Calculations on the (10-10) surface plane of beta-Nb2N [P-31m] (4.6 Å thick film) with revPBE yield a mean density of states in a window of roughly ±0.2 eV centred on EF of 0.702 states/eV per atom. Calculations on the (11-20) surface plane of AlBNSb [R3m] (10.2 Å thick film) with LDA yield a mean density of states in a window of roughly ±0.2 eV centred on EF of 0.122 states/eV per atom. Calculations on the (010) surface plane of Mo2WSi6 [Immm] (7.8 Å thick film) with RPBE yield a mean density of states in a window of roughly ±0.2 eV centred on EF of 0.510 states/eV per atom. With GGA-PBEsol, we obtain for the (010) surface of TiRuO4 [Cmmm] (13.2 Å film) a mean density of states in a window of roughly ±0.2 eV centred on EF of 0.545 states/eV per atom, an electron spin polarization in an energy window around EF of -13.62 % and a largest single-site spin moment (m_max) of 0.676 Bohr magnetons. Calculations on 1T-PtTe2 with GGA-PBEsol yield a mean density of states in a window of roughly ±0.2 eV centred on EF of 0.420 states/eV per atom. With GGA-PBEsol, we obtain for the (010) surface plane of NiPdCoFe3 [Cm] (7.2 Å thick film) a mean density of states in a window of roughly ±0.2 eV centred on EF of 0.996 states/eV per atom, an electron spin polarization in an energy window around EF of -68.47 % and a largest single-site spin moment (m_max) of 2.923 Bohr magnetons. With r²SCAN, we obtain for the (100) surface plane of In2BaSiGe [I4mm] (6.9 Å thick film) (remark: doubtful) a mean density of states in a window of roughly ±0.2 eV centred on EF of 0.287 states/eV per atom. With GGA-PBEsol, we obtain for the (001) surface plane of Bi2Ca [Cmcm] (11.3 Å thick film) a mean density of states in a window of roughly ±0.2 eV centred on EF of 0.617 states/eV per atom. With GGA-PBEsol, we obtain for a (10-10)-oriented film of TaN (~8 Å thick) a mean density of states in a window of roughly ±0.2 eV centred on EF of 0.374 states/eV per atom. Calculations on the (001) surface plane of delta-HfN (9.0 Å thick film) with GGA-PBEsol yield a mean density of states in a window of roughly ±0.2 eV centred on EF of 0.430 states/eV per atom. In experiments on FeCo (Pm-3m), the ordered moment is 2.8 μB (for Fe, ordered alloy, approximate, neutron diffraction and magnetization). Calculations on FeCo [Cmme] with revPBE yield a mean density of states in a window of roughly ±0.2 eV centred on EF of 0.982 states/eV per atom, an electron spin polarization in an energy window around EF of -68.14 % and a largest single-site spin moment (m_max) of 2.575 Bohr magnetons. With GGA-PBEsol, we obtain for Sn2Si3CGe4 [Imm2] a mean density of states in a window of roughly ±0.2 eV centred on EF of 0.121 states/eV per atom. Calculations on the (100) surface plane of IrTiSi2 [P2_1/m] (9.2 Å thick film) with GGA-PBE yield a mean density of states in a window of roughly ±0.2 eV centred on EF of 0.659 states/eV per atom. With GGA-PBEsol, we obtain for Pd2GeSi [Pmma] a mean density of states in a window of roughly ±0.2 eV centred on EF of 0.243 states/eV per atom. Calculations on the (001) surface plane of PtCoGeSi [P2_1] (11.0 Å thick film) with GGA-PBEsol yield a mean density of states in a window of roughly ±0.2 eV centred on EF of 0.432 states/eV per atom. With GGA-PBE, we obtain for the (0001) surface plane of omega-phase Ti (13.0 Å thick film) a mean density of states in a window of roughly ±0.2 eV centred on EF of 1.262 states/eV per atom. With GGA-PBE, we obtain for TiSe [Pnma] a mean density of states in a window of roughly ±0.2 eV centred on EF of 0.544 states/eV per atom. Calculations on a two-dimensional crystal of Pt2S2SeTe [P3m1] (number of layers: 2) with GGA-PBE (remark: doubtful) yield a mean density of states in a window of roughly ±0.2 eV centred on EF of 0.156 states/eV per atom. With GGA-PBEsol, we obtain for PtSeTe [P3m1] a mean density of states in a window of roughly ±0.2 eV centred on EF of 0.341 states/eV per atom. With GGA-PBE, we obtain for the (101) surface plane of Mo5Ti [P4/mmm] (12.0 Å thick film) (remark: doubtful) a mean density of states in a window of roughly ±0.2 eV centred on EF of 0.814 states/eV per atom. With GGA-PBE, we obtain for the (100) surface of CaZn2Si2 [Imm2] (8.2 Å film) a mean density of states in a window of roughly ±0.2 eV centred on EF of 0.359 states/eV per atom. With GGA-PBEsol, we obtain for the (010) surface of FeB4 [Pnnm] (13.2 Å film) a mean density of states in a window of roughly ±0.2 eV centred on EF of 0.219 states/eV per atom and an electron spin polarization in an energy window around EF of -5.40 %. With RPBE, we obtain for the (111) surface of FeSi2 [Fm-3m] (6.2 Å film) a mean density of states in a window of roughly ±0.2 eV centred on EF of 0.784 states/eV per atom and a largest single-site spin moment (m_max) of 0.000 Bohr magnetons. Calculations on the (110) surface of TiGeSi [C2/c] (7.6 Å film) with r²SCAN yield a mean density of states in a window of roughly ±0.2 eV centred on EF of 0.550 states/eV per atom. With GGA-PBE, we obtain for the (11-20) surface plane of Bi2VMn [P-3m1] (8.4 Å thick film) a mean density of states in a window of roughly ±0.2 eV centred on EF of 0.762 states/eV per atom, an electron spin polarization in an energy window around EF of 43.94 % and a largest single-site spin moment (m_max) of 3.703 Bohr magnetons. With GGA-PBE, we obtain for CuMnAl2 [P4/mmm] a mean density of states in a window of roughly ±0.2 eV centred on EF of 0.395 states/eV per atom, an average band velocity magnitude at EF of 4.524 10⁵ m/s, an electron spin polarization in an energy window around EF of 2.19 % and a largest single-site spin moment (m_max) of 2.272 Bohr magnetons. Calculations on Al3Cu [R-3m] with r²SCAN (remark: doubtful) yield a mean density of states in a window of roughly ±0.2 eV centred on EF of 0.405 states/eV per atom and an average band velocity magnitude at EF of 8.996 10⁵ m/s. Calculations on CoFeTe2 [P-4m2] with LDA yield a mean density of states in a window of roughly ±0.2 eV centred on EF of 0.738 states/eV per atom, an average band velocity magnitude at EF of 2.740 10⁵ m/s, a G_VRH of 29.32 GPa, a Young's modulus (Voigt–Reuss–Hill average) of 73.77 GPa, a C11 of 103.0 GPa and a C12 of 40.56 GPa. With GGA-PBE, we obtain for the (100) surface plane of Al3Ag [C2/m] (4.8 Å thick film) (remark: doubtful: the k-mesh, or the interpolation on it, may be too coarse) a mean density of states in a window of roughly ±0.2 eV centred on EF of 0.603 states/eV per atom. Calculations on the (101) surface plane of CuAl2-type CrSb2 (6.5 Å thick film) with r²SCAN yield a mean density of states in a window of roughly ±0.2 eV centred on EF of 0.518 states/eV per atom, an electron spin polarization in an energy window around EF of 14.05 % and a largest single-site spin moment (m_max) of 3.465 Bohr magnetons. Calculations on CuSnO2 [P4mm] with LDA yield a mean density of states in a window of roughly ±0.2 eV centred on EF of 0.360 states/eV per atom and an average band velocity magnitude at EF of 3.763 10⁵ m/s. Calculations on the (100) surface plane of InNiPdSb [Pmn2_1] (3.6 Å thick film) with GGA-PBEsol yield a mean density of states in a window of roughly ±0.2 eV centred on EF of 0.667 states/eV per atom.